formula  space group  case  method  density of states within about 0.2 eV of the Fermi level [states/eV per atom]
N2 Zr3  R-3c  -1% biaxial strain in the (10-10) plane  DFT-r2SCAN  0.386